We ran RPBE on Y11Ge10 (I4/mmm) (remark: −1.31 eV and −0.90 eV on other faces) and found that its energy of hydrogen adsorption with the revised Perdew–Burke–Ernzerhof (RPBE) functional is -1.13 eV.
When ScZr4N4 (I4/m, no. 87) is calculated with RPBE, the energy of hydrogen adsorption with the revised Perdew–Burke–Ernzerhof (RPBE) functional is -0.552 eV.
When the (100) surface of Ag2SnTe2S (Cmc21) is calculated with RPBE, the energy of hydrogen adsorption with the revised Perdew–Burke–Ernzerhof (RPBE) functional is 0.63 eV.
We ran RPBE on a (101)-oriented surface of Sr2Rh3Ge5 (Ibam, no. 72) (slab: large) and found that its energy of hydrogen adsorption with the revised Perdew–Burke–Ernzerhof (RPBE) functional is -0.224 eV.
When the (10-10) surface of CeCu2Zn3 (P6/mmm) is calculated with RPBE, the energy of hydrogen adsorption with the revised Perdew–Burke–Ernzerhof (RPBE) functional is -0.492 eV, the *CO adsorption energy ΔE from RPBE is -1.36 eV and the difference in adsorption energy (H minus CO) calculated with the RPBE functional is 0.87 eV.
When a (130)-oriented surface of Ti4GeN2 (Cmcm, no. 63) is calculated with RPBE, the energy of hydrogen adsorption with the revised Perdew–Burke–Ernzerhof (RPBE) functional is -1.08 eV.
We ran RPBE on a (101)-oriented surface of Sc3NiGe2 (Pnma, no. 62) and found that its energy of hydrogen adsorption with the revised Perdew–Burke–Ernzerhof (RPBE) functional is -0.86 eV, its *OH adsorption energy ΔE from RPBE is -2.37 eV and its difference in adsorption energy (H minus OH) calculated with the RPBE functional is 1.51 eV.
We ran RPBE on a (111)-oriented surface of L12 LaPd3 (Pm-3m, no. 221) and found that its energy of hydrogen adsorption with the revised Perdew–Burke–Ernzerhof (RPBE) functional is -0.548 eV, its *CO adsorption energy ΔE from RPBE is -1.26 eV and its difference in adsorption energy (H minus CO) calculated with the RPBE functional is 0.71 eV.